Simulation summary

* BaAgTeF [P4/nmm, #129]: r2SCANh calculated direct band gap 2.61 eV, mass per unit volume 6.50 g/cm3, energy above the lowest-energy combination of other phases -48 meV/atom
* MgCrN$_{2}$ [Pna2$_{1}$, #33]: r2SCAN+rVV10 calculated band-gap energy 0.00 eV